| Compound | Space group | Method | Remark | Magnetic moment [μ_B/atom] |
|---|---|---|---|---|
| monoclinic Na2AgGdBr6 | P21/c | r2SCAN+rVV10 | the magnetic order is undecided | 0.7 |